DFT results

When the point defect Sb_Zn in Zn4SnGeO8 (space group I-4m2) (1 in 8) is calculated with r2SCAN, the ΔE_sub is 3.00 eV.